DFT results

Rh3MnK3S8 [R-3m, rhombohedral] was studied in r2SCAN meta-GGA, where its m_h* (ab plane) equals 3.7 m_e and its hole effective mass along [001] equals 3.2 m_e.
rubidium tellurite [P-3, trigonal] was studied in r2SCAN meta-GGA, where its m_h* (ab plane) equals 6.5 m_e and its hole effective mass along [001] equals 2.0 m_e.
BaTa(PO4)2 [C2/m] was studied in r2SCAN meta-GGA, where its hole effective mass along the b axis equals 5.0 m_e.
Ca2LaBiO6 [P21/c] was studied in r2SCAN meta-GGA, where its hole effective mass at 2° from the normal to the ab plane equals 1.4 m_e, its hole effective mass at 2° from the a axis equals 4.7 m_e and its hole effective mass along the b axis equals 4.7 m_e.